{"compound": "CsMgVO4 (cesium magnesium vanadium oxide)", "space_group": "Pnma, #62", "method": "r2SCAN", "E_f [eV per atom]": -2.7}